We ran DFT-HSE06 on an O dangling bond (backed by one Ge) with added H near the interface of GeO2 on Ge(001) (5.0 Å into the amorphous GeO2 from interface 2) (remark: one site in one model; shallow levels aren't counted; a lower structure may be missing) and found that its stable defect charge state q from VBM to CBM of Ge is 0.00 e.